## Bi2NiZrO6 (P21/c, monoclinic)
r2SCAN+U results
elastic constant (C44): 80.3 GPa
elastic constant (C55): 72.8 GPa
elastic constant (C66): 55.0 GPa
elastic constant (C15): 3.3 GPa
elastic constant (C25): 3.8 GPa
elastic constant (C35): -1.9 GPa

## Ca7Ge2NbN9 (P21/m)
DFT-HSE06 results
calculated band gap: 3.38 eV

## Cu2CrSiS4 (I-42m, tetragonal)
DFT-r2SCAN results
formation energy: -0.62 eV/atom

## CaYZn4 (Immm)
DFT-r2SCAN results
states at the Fermi level: 0.48 per eV per atom